Simulation summary

rhombohedral Al2 Ga1 In1 Se6 (R3, No. 146), +2% [112̄0] uniaxial strain; WC; strain energy Es: 2.362 meV per atom; tension-positive uniaxial stress: 1.726 GPa
Ga2AlPAs2 (I-4m2); DFT-LDA; hole eff. mass (directional harmonic avg.): 0.134 m_0
InAl3O6 (R3), on the lattice of GaAl3O6; DFT (PBE); mean nearest-neighbour distance: 1.869 Å; avg. NN distance at the In site (6 neighbors): 2.156 Å
orthorhombic ordered Hf₀.₅Zr₀.₅S₂ (Cmmm, No. 65), 4 GPa; SCAN; calculated minimum direct band gap: 0.433 eV
AgCu2Sn (F-43m), at 4 GPa; PW91; cell volume per atom: 15.9 Å3/atom
monoclinic Ge2 Ni1 Pt3 Si2 (Pm, No. 6); DFT (PBE); formation enthalpy: -0.49 eV per atom
rhombohedral Ge1 N8 Pb1 Si4 (R3m, No. 160); PET-OMAD-S (machine-learned potential); elastic constant C44: 138.9 GPa; Poisson's ratio (Hill): 0.238; polycrystalline P-wave velocity: 8.491 km/s; aggregate shear-wave velocity VS: 4.976 km/s; elastic Debye temperature θD: 770.5 K
hexagonal Cr1 Mo2 N4 Nb1 (P6̄m2, No. 187); MACE-MPA-0 (machine-learned potential); elastic constant C44: 140.9 GPa; Poisson's ratio (Hill): 0.304; polycrystalline P-wave velocity: 8.685 km/s; aggregate shear-wave velocity VS: 4.609 km/s; elastic Debye temperature θD: 714.4 K